We ran PBEsol ΔSCF on r2SCAN+rVV10 geometries on an In atom (bonded to 3 Ru of the surface) of reacted InCl3 (split into In (on Ru) and 3 × Cl (on Ru)) on Ru(0001) with one hcp-bound O atom per four top-layer Ru atoms (2×2 periodicity) (coverage 0.99 per nm²) (remark: its lab check passed, but had no case like this; its calibration, in a metal, may not carry over; other products may be lower) and found that its core-level In 3d5/2 binding energy (from the Fermi level, calibrated to one measured line) is 443.92 eV.
When missing O atom near the interface of amorphous Al2O3 with amorphous InGa3Zn2O8 (1.1 Å into the amorphous InGa3Zn2O8 from interface 1) is calculated with HISS (remark: one site in one model; one charge is only metastable; the glass itself may hold the carrier; a lower structure may be missing; the same calculation in HSE06 missed its lab check), the transition level above valence band of amorphous InGa3Zn2O8 (+2/0) is 4.28 eV.
When the reaction O-SiH2(NHtBu)* → O-SiH2(NH2)* + Me2C=CH2 (alkene elimination; following O-H* + SiH2(NHtBu)2 → O-SiH2(NHtBu)* + tBuNH2; the grafted Si is bonded to one O of the surface) on α-cristobalite SiO2(101) with 4.9 Q3 silanols (single Si-OH) per nm² (1.63 nm² cell) is calculated with ωB97M-V//r2SCAN+rVV10 with a CCSD(T) cluster correction (remark: not checked against measurements), the reaction energy (to the separated products) is 0.89 eV, the reaction energy (to the adsorbed products, before desorption) is 0.59 eV and the desorption energy of the gaseous product is 0.30 eV.
When the dissociation C4H5NO2 ⇌ C4H4NO2⁻ + H⁺ in water (ligand, in any protonation state: succinimidate) is calculated with PBE0-D3(BJ)/SMD//B3LYP-D4 with no outer waters and a literature proton hydration energy (remark: the same calculation in ωB97M-V/SMD missed its lab check; the method's mean absolute error on like measurements is 3.8 log units), the pKa at 25 °C is 13.7.